[r2SCAN] orthorhombic iridium silicide IrSi (space group Pnma), cleavage along the (101) plane, MnP-type structure, axes b < a < c, cut between atomic planes 0.98 Å apart, with Si outermost on both sides: unrelaxed E_sep (opening δ = 0.15 Å) = 0.181 J/m², unrelaxed E_sep (opening δ = 0.3 Å) = 0.598 J/m², unrelaxed E_sep (opening δ = 0.45 Å) = 1.119 J/m², unrelaxed E_sep (opening δ = 0.51 Å) = 1.338 J/m², unrelaxed E_sep (opening δ = 0.6 Å) = 1.666 J/m², unrelaxed E_sep (opening δ = 0.8 Å) = 2.357 J/m²
[r2SCAN+rVV10//rev-vdW-DF2] SiCl4 on Si-terminated NiSi2(111) with 1.7 preadsorbed PF3 per nm², 1.15 nm² cell (remark: the same calculation in rev-vdW-DF2 missed its lab check on clean surfaces): adsorption energy E_ads (negative = bound) = -0.46 eV, weakening of adsorption relative to the clean surface (positive if weaker) = -0.04 eV
[r2SCAN+rVV10] bare (0001)-oriented cobalt surface, C atom (bonded to H and 2 C, and to 2 Co of the surface) of intact adsorbed benzotriazole, coverage 1.19 per nm²: bonded C–H distance = 1.10 angstrom, bond distance R(C–C) = 1.44 angstrom, distance from C to the nearest surface Co atom = 2.19 angstrom, max. C-Co bond length (adsorbate-substrate) = 2.35 angstrom, height above the topmost non-hydrogen atom of the adsorbate-free surface = 1.9 angstrom
[ωB97M-V/C-PCM//B3LYP-D4] aqueous cleavage of the Si-O bond of Si(OH)F2-OH by two HF, 3 further explicit waters, etchant at 1 mol/L, its parts already together, associative path (remark: this method missed its lab check; in ωB97M-V/SMD it lies below a neighboring minimum, so is no barrier from that side): ΔG‡(TS2, H transfer) measured from the separated reactants at 25 °C = 11.4 kJ/mol
[r2SCAN on HSE06 geometries] aluminum nitride AlN, calcium-boron pair (Ca_{Al}–B_{Al}), charge +1, spin 1, about C1 symmetry, nucleus: B with 3 N at 1.45 to 1.54 Å, part of the defect, 2.82 Å from the atom with the most spin: boron-11 quadrupole coupling constant (QCC) = 3.45 MHz, site spin magnetisation (Voronoi-cell integration) = -0.003 electrons
[r2SCAN] zinc-blende InP (space group F-43m), interstitial In, in its lowest form at each charge: relaxation volume at charge +3, Fermi level at the top of the valence band = 34.3 Å3, relaxation volume in charge state +3 with the Fermi level at the conduction band minimum = 75.4 Å3, ∂E^f/∂ε_biax, (001) plane, tensile ε > 0, q = +3, EF = VBM = -133 meV/%, slope of defect formation energy vs. tensile strain, uniaxial stress along [110], charge +3, Fermi level at the valence band edge = -66 meV/%
[r2SCAN] InGaZnO4 in a low-density amorphous state at 5.24 g/cm³, O atom (neighbours In at 2.11 Å (which has 4 O), In at 2.14 Å (4 O), In at 2.20 Å (5 O), In at 2.32 Å (6 O); 3.58 Å from the defect) at an O vacancy with one H 4.1 Å away (charge 0; as H on metal; the missing O was bonded to 2 In and 1 Zn; the metals nearest to the vacant site are In at 1.8 Å, In at 1.9 Å, Zn at 2.2 Å, Zn at 2.5 Å and In at 3.5 Å) (remark: a learned potential made the glass; this form is never the stable one in HSE06): s-orbital spin population in the atom's PAW sphere = 0.004 electrons, p-electron spin moment of the atom within its PAW sphere = 0.040 electrons
[DD-PBE0 on HSE06 geometries] gallium nitride GaN, manganese-cadmium pair (Mn_{Ga}–Cd_{Ga}), charge -1, spin 2, about Cs symmetry, nucleus: Ga with 4 N at 1.91 to 1.95 Å, 3.21 Å from the atom with the most spin, mean of 2 alike: ⁶⁹Ga nuclear quadrupole coupling eQV_zz/h = -11.5 MHz, site spin magnetisation (Voronoi-cell integration) = 0.007 electrons
[optB88-vdW//rev-vdW-DF2] the reaction SiH2Cl2* → SiH2Cl* + Cl* on Ru/Si-terminated CsCl-type RuSi(110) precovered with 6.2 CO per nm², 0.97 nm² cell (remark: the same calculation in rev-vdW-DF2 missed its lab check on clean surfaces' barriers): activation energy (Ea) relative to the adsorbed reactant state = 0.92 eV, energy of the activated complex relative to the reactant in the gas phase = -0.07 eV, ETS(covered) − ETS(clean), both relative to the gas phase = 0.57 eV
[r2SCAN+rVV10//rev-vdW-DF2] the reaction Ta(CH3)3Cl2(g) + (CH3)2NNH2(g) → TaN(s) + HCN(g) + H2(g) + 4 CH3(g) + 2 HCl(g) (remark: this method missed its lab check, putting depositions too far uphill): ZPE-uncorrected reaction energy (electronic energies only) = 6.58 eV, Gibbs free energy of reaction at 200 °C and 1 bar partial pressure of each gas = 1.75 eV, Gibbs free energy of reaction at 300 °C and 1 bar partial pressure of each gas = 0.93 eV, Gibbs free energy of reaction at 400 °C and 1 bar partial pressure of each gas = 0.11 eV
[DD-r2SCAN] cubic In2O3, substitutional manganese on the indium site (Mn_{In}), on the In site with 6 O neighbours at a mean 2.18 Å, net spin 3 μB at charge +1 and 4 μB at charge 0, in a metastable form at charge 0 (remark: the host also self-traps holes; such values missed their lab check): vertical emission energy for radiative hole capture at charge state 0 = 0.95 eV
[r2SCAN] hexagonal hafnium boride HfB2 (space group P6/mmm), interstitial manganese (Mn_{i}) (remark: not checked against measurements; may not be converged with the cell's size; it pushes an atom of B off its site): heat of solution of Mn from bulk manganese = 8.71 eV
[LAK on r2SCAN geometries] amorphous InGaZnO_x (In/Ga/Zn molar ratio 3/2/1), O atom (bonded to 2 In, 1 Ga and 1 Zn; 2.53 Å from the defect) at an O vacancy (charge +2; the missing O was bonded to 1 In, 1 Ga and 1 Zn; nearest metals Ga at 2.2 Å, In at 2.5 Å, Zn at 2.6 Å, In at 3.1 Å and Ga at 3.5 Å) (remark: such values missed their lab check; a learned potential made the glass): ¹⁷O quadrupolar coupling constant C_Q = -2.09 MHz
[HSE06] substitutional N on an O site near the amorphous Al2O3/amorphous InGa3Zn2O8 interface, 0.2 Å into the amorphous InGa3Zn2O8 from interface 1, at a site bonded to 1 Al + 1 Ga + 1 Zn (remark: one site in one model; the glass itself may hold the carrier; includes a wider rearrangement of the stack; not converged with the cell's size; this method missed its lab check; includes rebonding): offset ΔQ of the potential energy minima in the configuration coordinate diagram, +2/0 = 25.4 amu^½ Å
[RPBE on rescaled r2SCAN geometries] orthorhombic palladium silicide PdSi (space group Pnma), isolated [100] wire in vacuum, 0.64 nm in diameter,, 12 atoms per repeat, as Pd6Si6 (remark: this method missed its lab check on elements' work functions; counted from a Fermi level inside its gap): work function = 4.66 eV
[RPBE] Mg at the Σ5 (001) twist grain boundary in fcc Ir, one solute atom per 0.74 nm² (remark: only its sign in r2SCAN was checked against measurements): change in ideal work of separation per segregant atom, Rice-Wang thermodynamic model, segregant at its most favourable site on either fracture surface (negative if embrittling) = -0.43 eV
[PBEsol] β-Si3N4(0001) surface terminated with 6.0 NH2 and 6.0 NH per nm², band of the antisymmetric N-H stretch of NH2 bonded to Si (one mode per cell) at the reacting site before the step N-HfCl3* + N2H4 → N-HfCl2(NHNH2)* + HCl (earlier: HfCl4 binds at N-H and loses Cl as HCl), 1.5 nm² cell (remark: such values missed their lab check in r2SCAN+rVV10): harm. freq. = 3547 cm-1
[DD-RSH-CAM] YAG (Al5O12Y3), interstitial gold (Au_{i}) (remark: a lower state may be missing; spin-orbit coupling matters here, and is left out; less sure for a partly filled d or f shell; the carriers may be the host's own; a charge may not be stable; the host's gap may be too wide; this method missed its lab check): E(+3/+4) - E_VBM = 1.14 eV, E_CBM - E(+3/+4) = 6.94 eV
[ωB97M-V//ωB97X-D3(BJ)] gas-phase reaction of Mo(N(CH3)2)4 with N2H4 to form Mo(N(CH3)2)3(NH2NH) and HN(CH3)2 (remark: this method missed its lab check on transition metals' reaction enthalpies): ΔH_rxn at 298 K = -2.3 kJ/mol, ΔrG(100 °C, 1 bar) = -5.7 kJ/mol, ΔrG(200 °C, 1 bar) = -7.4 kJ/mol, ΔrG(300 °C, 1 bar) = -9.2 kJ/mol, ΔrG(400 °C, 1 bar) = -11.1 kJ/mol
[DD-PBE0 on HSE06 geometries] diamond cubic Si (space group Fd-3m), Au on Si's site next to interstitial Li, charge -1, spin 1/2, about C1 symmetry, nucleus: Au with 4 Si at 2.35 to 2.44 Å and 1 Li at 2.44 Å, part of the defect, 2.44 Å from the atom with the most spin: site spin magnetisation (Voronoi-cell integration) = 0.176 electrons
[r2SCAN on HSE06 geometries] β-Ga2O3 (space group C2/m), fluorine-calcium pair (F_{O}–Ca_{Ga}), charge +1, spin 1/2, on the O site with 3 Ga at a mean 1.91 Å and the Ga site with 6 O at a mean 2.00 Å, about C1 symmetry, nucleus: O with 3 Ga at 1.86 to 1.95 Å, 2.78 Å from the atom with the most spin: ¹⁷O NQCC = 6.19 MHz, site spin magnetisation (Voronoi-cell integration) = 0.056 electrons
[binary-encounter-Bethe (BEB) theory on G0W0 levels//ωB97X-D3(BJ)] gaseous CrO2, name: chromium dioxide (remark: not checked against measurements): total electron-impact ionization cross section at 12 eV = 0.179 Å², total electron-impact ionization cross section at 15 eV = 0.986 Å², total electron-impact ionization cross section at 20 eV = 2.45 Å², total electron-impact ionization cross section at 30 eV = 4.41 Å², total electron-impact ionization cross section at 50 eV = 6.27 Å², total electron-impact ionization cross section at 70 eV = 6.94 Å²
[r2SCAN + T-matrix and Boltzmann transport] cubic BAs (space group F-43m), S on As's site, neutral, 1 unpaired electron, 1e20 defects/cm³, 300 K, relaxation-time approximation (remark: this method missed its lab check; leaves out scattering by the defect's spin or reorientation): frequency up to which the spectral thermal conductivity integrates to 50% of κ_lat = 3.4 THz, MFP at the 50% point of the phonon thermal conductivity accumulation function = 230 nm
[r2SCAN] hexagonal niobium nitride NbN (space group P-6m2), substitutional iridium on the niobium site (Ir_{Nb}), rich limits set by the pure elements or spontaneous vacancies, ignoring other compounds (remark: not checked against measurements): heat of solution of bulk iridium at the Nb-rich limit = 4.72 eV, heat of solution of bulk iridium at the N-rich limit = 2.06 eV